{"formula": "Sc3AlO2", "sg": "P6_3/mmc, no. 194", "xc": "r²SCAN", "theoretical density [g/cm^3]": 3.82, "formation energy ΔE_cp relative to the most competing phases [meV per atom]": 119, "atomization energy per atom [eV/atom]": 5.78, "density of states at the Fermi energy [per eV per atom]": 0.50}
{"formula": "Rh2ZnGa", "sg": "Fm-3m, no. 225", "xc": "r²SCAN", "theoretical density [g/cm^3]": 10.61, "formation energy ΔE_cp relative to the most competing phases [meV per atom]": -15, "atomization energy per atom [eV/atom]": 4.47, "density of states at the Fermi energy [per eV per atom]": 0.27}
{"formula": "Ta2Be", "sg": "I4/mcm, no. 140", "xc": "r²SCAN", "theoretical density [g/cm^3]": 13.92, "formation energy ΔE_cp relative to the most competing phases [meV per atom]": -16, "atomization energy per atom [eV/atom]": 6.76, "density of states at the Fermi energy [per eV per atom]": 0.58}
{"formula": "Ca4Bi2O9", "sg": "R-3c, no. 167", "xc": "r²SCAN", "theoretical density [g/cm^3]": 5.17, "formation energy ΔE_cp relative to the most competing phases [meV per atom]": 68, "atomization energy per atom [eV/atom]": 4.76}
{"formula": "B6P", "sg": "R-3m", "xc": "r2SCAN+rVV10", "theoretical density [g/cm^3]": 2.62, "formation energy ΔE_cp relative to the most competing phases [meV per atom]": -185, "atomization energy per atom [eV/atom]": 6.21, "measured": "density 2.6 g/cm³ (crystal or theoretical maximum density)"}
{"formula": "NdPtAl2", "sg": "Cmcm, no. 63", "xc": "r²SCAN", "theoretical density [g/cm^3]": 7.99, "formation energy ΔE_cp relative to the most competing phases [meV per atom]": -26, "density of states at the Fermi energy [per eV per atom]": 0.38}
{"formula": "PaN", "sg": "Fm-3m", "xc": "r²SCAN", "theoretical density [g/cm^3]": 13.46, "formation energy ΔE_cp relative to the most competing phases [meV per atom]": -160, "atomization energy per atom [eV/atom]": 7.37, "density of states at the Fermi energy [per eV per atom]": 0.55}
{"formula": "ordered IrGa0.5Al0.5", "sg": "P4/mmm, no. 123", "xc": "PBEsol", "theoretical density [g/cm^3]": 14.73, "formation energy ΔE_cp relative to the most competing phases [meV per atom]": 7, "density of states at the Fermi energy [per eV per atom]": 0.27}
{"formula": "Hf9HgSn2", "sg": "P6_3/mmc, no. 194", "xc": "r²SCAN", "theoretical density [g/cm^3]": 13.23, "formation energy ΔE_cp relative to the most competing phases [meV per atom]": 44, "atomization energy per atom [eV/atom]": 5.54, "density of states at the Fermi energy [per eV per atom]": 0.36}
{"formula": "Mg2Ir2Be", "sg": "P4/mbm", "xc": "r²SCAN", "theoretical density [g/cm^3]": 9.75, "formation energy ΔE_cp relative to the most competing phases [meV per atom]": 73, "atomization energy per atom [eV/atom]": 4.70, "density of states at the Fermi energy [per eV per atom]": 0.41}
{"formula": "PdHfO4", "sg": "Pnc2, no. 30", "xc": "r²SCAN", "theoretical density [g/cm^3]": 8.47, "formation energy ΔE_cp relative to the most competing phases [meV per atom]": 74, "atomization energy per atom [eV/atom]": 5.69}
{"formula": "PaCoNi2Be2", "sg": "Cmmm, no. 65", "xc": "r²SCAN", "theoretical density [g/cm^3]": 9.84, "atomization energy per atom [eV/atom]": 5.01, "density of states at the Fermi energy [per eV per atom]": 0.571}